Computed values

[PET-OMat-S (machine-learned potential)] Zr5Ru [Cmmm, orthorhombic]: atomic volume = 21 Å^3/atom
[DFT (r2SCAN)] calcite-type gallium borate: elastic tensor component C44 = 95.83 GPa, ω_max(Γ) of the simulation cell = 1237 cm-1, Voigt-Reuss-Hill Poisson ratio ν_VRH = 0.267, longitudinal sound speed in the polycrystalline material = 8.641 km s⁻¹, shear sound speed (polycrystalline) = 4.870 km s⁻¹, θD from the mean sound velocity = 786.8 K
[PET-OMAD-S (machine-learned potential)] Sr2CaO3 [P-3m1, trigonal]: atomic volume = 16 Å^3/atom
[DFT (LDA)] CrGeS2 [R-3m], on the lattice of CrSnS2: DOS near EF (about ±0.2 eV) = 0.630 states/eV per atom, average electron speed at the Fermi level = 3.258 10⁵ m/s, spin polarization around the Fermi energy = 77.27 %, maximum spin magnetic moment on a single atom = 2.749 μB